HSE run on Br3CsPb [Cmcm], +2% [100] uniaxial strain finished: maximum first-shell bond length around lead = 3.086 angstrom, average transverse strain = -0.591 %
r²SCAN run on CdO4Pb2Zn [Imm2], under an applied pressure of 2.5 GPa finished: maximum first-shell bond length around lead = 2.337 angstrom, dilatation ΔV/V = -10.72 %